{"compound": "Si3H", "space_group": "P-3m1", "system": "sheet, 1 layer", "method": "HSE06@PBE", "computed band-gap energy [eV]": 1.51}
{"compound": "ordered BiSbTe₂.₅Se₀.₅", "system": "2D slab", "method": "HSE06@PBE", "computed band-gap energy [eV]": 1.18}
{"compound": "beta-Ga₂O₃", "system": "(1 0 0) facet, 12.1 Å thick film", "method": "HSE06@PBE", "computed band-gap energy [eV]": 3.65, "measured": "bulk Ga2O3 (β, C2/m): optical gap 4.7 eV (single crystal, (100) face, UV transmission)"}
{"compound": "Cs₂O", "space_group": "Pnnm", "system": "(0 0 1) facet, 4.2 Å thick film", "method": "HSEsol", "computed band-gap energy [eV]": 1.07, "measured": "bulk Cs2O (R-3m): band gap 2.0 eV"}